DFT results

formula, symmetry, functional, PBEsol volume at room temperature including vibrational effects [Å3/atom]
CsBaBi, P63/mmc, "PBEsol, at 300 K with vibrations", 43.11
Cd2(CN2)F2, P2/m, "PBEsol, at 300 K with vibrations", 14.44
orthorhombic Cu1 P1 S3, "C2221, orthorhombic", "PBEsol, at 300 K with vibrations", 19.42
rhombohedral Lu1 Na1 O2, "R-3m, rhombohedral", "PBEsol, at 300 K with vibrations", 13.22